{"formula": "GaFeThH₂", "sg": "P6₃/mmc, No. 194", "xc": "r2SCAN", "density ρ [g/cm3]": 9.03, "atomization energy per atom [eV per atom]": 4.03, "N(EF) [per eV per atom]": 0.463}
{"formula": "Sn₃GaI₅Cl₄", "sg": "P3̄, No. 147", "xc": "r2SCAN", "density ρ [g/cm3]": 3.93, "decomposition energy ΔEd (compound minus competing phases) [meV/atom]": 43, "atomization energy per atom [eV per atom]": 2.67}